First-principles data

ZnMg₂BN₃ [P6₃/mmc, hexagonal] by GLLB-SC → m_e* 0.25 m0
U₂N₂Te [I4/mmm, tetragonal], [100]–[001] shear strain: +3.6% by DFT (r2SCAN) → magnetic moment per atom 0.80 μB/atom